Relaxed structures from a DFT study of Sc substituting for Al at the coincidence interface of Al3Sc(111) with Ru(0001)

They can include metastable forms and reference structures, such as a clean host or a free molecule. Learned potentials proposed many of the starting structures, and made any amorphous part.

A slab (Al53Ru52Sc19), relaxed in r2SCAN with the first 25 atoms held:
124
Lattice="8.6688 5.0049 0 -8.6688 5.0049 0 0 0 33.41" pbc="T T F"
Ru -1.451 5.388 12.631
Ru 0.715 7.212 12.631
Ru -1.948 8.176 12.631
Ru -0.724 2.643 12.686
Ru -3.372 3.462 12.69
Ru 3.98 3.913 12.686
Ru -5.941 4.21 12.686
Ru 1.166 4.573 12.726
Ru 6.014 5.797 12.69
Ru -3.962 6.317 12.726
Ru 3.343 6.512 12.69
Ru 0.112 9.886 12.726
Ru 1.995 1.92 12.762
Al 3.46 2.649 14.802
Al -2.259 2.723 14.794
Al 0.631 2.825 14.802
Al 4.817 5.203 14.794
Al -6.775 5.292 14.802
Al 3.427 7.845 14.794
Al -0.731 5.261 14.937
Al -2.418 7.616 14.937
Al 0.465 7.899 14.937
Sc -3.725 5.145 14.993
Sc 7.647 5.262 14.993
Sc 2.063 5.365 14.993
Sc -0.002 0.007 4.592
Ru -1.201 1.214 6.473
Ru 3.546 2.293 6.498
Ru 0.88 3.058 6.487
Ru -1.762 3.813 6.501
Ru 5.557 4.243 6.489
Ru -4.481 4.607 6.502
Ru 2.884 4.985 6.498
Ru -7.003 5.407 6.472
Ru 0.198 5.768 6.498
Ru -2.441 6.58 6.499
Ru 4.9 6.928 6.503
Ru 2.215 7.7 6.488
Ru -0.464 8.35 6.469
Ru 1.986 1.937 8.53
Ru -0.653 2.682 8.533
Ru -3.338 3.465 8.523
Ru 3.984 3.853 8.518
Ru -5.997 4.205 8.534
Ru 1.325 4.598 8.514
Ru -1.358 5.381 8.506
Ru 5.991 5.753 8.544
Ru -4.014 6.162 8.515
Ru 3.324 6.522 8.522
Ru 0.7 7.294 8.523
Ru -2.019 8.112 8.519
Ru 0.013 9.998 8.506
Ru -1.084 1.122 10.609
Ru 3.538 2.325 10.614
Ru 0.874 3.052 10.627
Ru -1.799 3.836 10.607
Ru 5.546 4.246 10.62
Ru -4.442 4.657 10.612
Ru 2.842 4.985 10.615
Ru -7.094 5.385 10.612
Ru 0.189 5.739 10.579
Ru -2.461 6.57 10.578
Ru 4.878 6.93 10.595
Ru 2.235 7.688 10.619
Ru -0.419 8.456 10.575
Al 0.549 1.097 17.281
Al -3.779 3.57 17.308
Sc -0.883 3.573 17.3
Al 1.997 3.585 17.282
Sc 4.859 3.589 17.293
Al -5.237 6.094 17.285
Al -2.321 6.083 17.317
Al 0.548 6.117 17.318
Al 3.454 6.114 17.306
Al 6.306 6.1 17.309
Al -0.918 8.583 17.317
Sc 2.002 8.619 17.292
Al -0.901 1.934 19.674
Sc 1.986 1.929 19.652
Al -5.238 4.426 19.67
Al -2.334 4.423 19.686
Al 0.543 4.43 19.672
Al 3.434 4.431 19.663
Al 6.314 4.424 19.675
Al -3.789 6.933 19.668
Sc -0.9 6.929 19.667
Al 1.99 6.944 19.676
Sc 4.882 6.933 19.657
Al 0.54 9.437 19.661
Al -2.34 2.77 22.045
Al 0.54 2.767 22.049
Al 3.433 2.773 22.017
Al -6.687 5.261 22.018
Sc -3.8 5.272 22.042
Al -0.903 5.258 22.048
Sc 1.991 5.272 22.037
Al 4.878 5.269 22.029
Sc 7.765 5.264 22.037
Al -2.337 7.762 22.042
Al 0.541 7.767 22.026
Al 3.445 7.766 22.04
Sc 4.877 3.611 24.348
Sc 1.977 8.598 24.346
Al 0.526 1.07 24.415
Al -3.806 3.634 24.44
Al 2.001 3.631 24.415
Al -5.242 6.104 24.404
Al -2.384 6.094 24.446
Al 0.542 6.09 24.43
Al 6.332 6.107 24.43
Sc -0.913 3.606 24.453
Al 3.405 6.088 24.453
Al -0.903 8.641 24.454
Sc 2.004 1.926 26.707
Sc -0.907 6.885 26.746
Sc 4.922 6.972 26.744
Al -0.841 1.752 26.782
Al -5.274 4.455 26.83
Al 0.73 4.474 26.787
Al -3.825 6.962 26.833
Al 6.344 4.407 26.912
Al 3.464 4.453 26.885
Al 2.024 6.936 26.91
Al 0.544 9.405 26.89
